First-principles data

orthorhombic TiNb2Mo9 in No. 71
functional: HSE06 hybrid DFT
near-Fermi-level density of states (DOS, window half-width ≈ 0.4 eV): 0.436 states/eV per atom

orthorhombic AgAu2Al3In in No. 38
functional: r2SCAN meta-GGA
near-Fermi-level density of states (DOS, window half-width ≈ 0.4 eV): 0.355 states/eV per atom

tetragonal TaNb2Mo3 in No. 139, I4/mmm ordering, 56% unlike pairs
functional: HSE06 hybrid DFT
near-Fermi-level density of states (DOS, window half-width ≈ 0.4 eV): 0.607 states/eV per atom

Ge5Si7C4 in Pm
functional: optPBE-vdW
near-Fermi-level density of states (DOS, window half-width ≈ 0.4 eV): 0.070 states/eV per atom